Simulation summary

Crystal, Symmetry, Case, Functional, Remark, Result
rhenium, P6_3/mmc, under [2-1-10] uniaxial tensile stress, r²SCAN, "in r2SCAN the structure is unstable, or nearly so, even before it's strained", true tensile stress at 1% strain 4.53 GPa; true tensile stress at 2.5% strain 10.3 GPa; true tensile stress at 5% strain 15.1 GPa; true tensile stress at 7.5% strain 17.6 GPa
B at the Ru(0001)/N-terminated wurtzite AlN(000-1) coincidence interface, -, "solute coverage 1 atom per 0.76 nm², 4:3 coincidence cell, 30° rotation, AlN strained 0.5% and 0.5%", RPBE, "not checked against measurements; an idealized interface, with no sites tried inside the AlN", "E_seg at the most stable segregation site, relative to an interstitial site in bulk Ru (negative if bound) -0.68 eV"
"NH2 adsorbed on GaN(10-10), with one NH2 on each top Ga and one H on each top N", -, molecularly adsorbed at 1.01 per nm², r²SCAN+rVV10, -, Bader net charge on the adsorbed molecule or its fragments -0.10 e; adsorbate-induced shift of the vacuum level -0.15 eV; absolute Hirshfeld spin moment of the adsorbate 0.84 μ_B
reaction ScCp2Cl(g) + 5 Al(CH3)3(g) + 1/2 H2(g) → Al3Sc(s) + AlCp(g) + AlCl(g) + CpH(g) + 15 CH3(g), -, -, rev-vdW-DF2, "this method missed its lab check, putting depositions too far uphill", ΔE_elec of reaction 30.39 eV; reaction Gibbs energy at 200 °C with all gaseous species at partial pressures of 1 bar 21.76 eV; reaction Gibbs energy at 300 °C with all gaseous species at partial pressures of 1 bar 20.23 eV; reaction Gibbs energy at 400 °C with all gaseous species at partial pressures of 1 bar 18.73 eV
a vacancy of O at the 180° domain wall on (010) in polar orthorhombic (Pca21) HfO2, -, "with the tetragonal pattern kept and the polar layers in register, at +1% biaxial strain across the polar axis, charge 0, defect at (0.25, 0.75, 0.25) of the non-polar parent's cell, 3-fold O site, one defect per 53 Å² of wall, wall moving with oxygen staying in its cation tetrahedron", LDA on r²SCAN+rVV10 geometries, not checked against measurements, "overall barrier to wall passage through the defect, lower-barrier direction 0.309 eV; overall activation energy for the domain wall to cross the defect, harder direction 0.311 eV"
HZO, Pc, "Sr_Hf-C_O complex, ordered alloy, lowest-energy configuration for each charge state", r²SCAN, the supercell may bias an open shell's anisotropy; not checked against measurements, "strain derivative of the defect formation energy, dE_f/dε, for biaxial tension in the (001) plane, q = -1, E_F at the VBM -237 meV/%; formation energy change per unit tensile strain under [100] uniaxial stress, q = -1, E_F at the valence band maximum -80 meV/%"
low-cristobalite SiO2(101) with 4.9 NH2 per square nanometre, -, "etch step (*O)3Si(NH2) + HF(g) → (*O)3SiF + NH3(g) (HF replacing NH2, with a neighbouring group of the surface as the proton's relay), cell area 1.63 nm²", r²SCAN+rVV10, "this method missed its lab check on barriers; the surface is metastable, as it has a lower form", E_act (adsorbed reactants → TS) 1.08 eV; energy of the transition state with respect to the infinitely separated reactants 0.38 eV; E(TS) − E(adsorbed products) 1.53 eV
zinc-blende GaAs, F-43m, "N on As's site next to S on As's site, charge +1, Cs symmetry, atom: the defect's S, with 4 Ga as neighbours", r²SCAN, the cell may be too small, single-atom spring constant k_max along the stiffest direction with all other atoms clamped 7.10 eV/Å²; self-force constant along the middle principal axis with the rest of the lattice frozen 6.59 eV/Å²; self-force constant along the softest principal axis with the rest of the lattice frozen 4.54 eV/Å²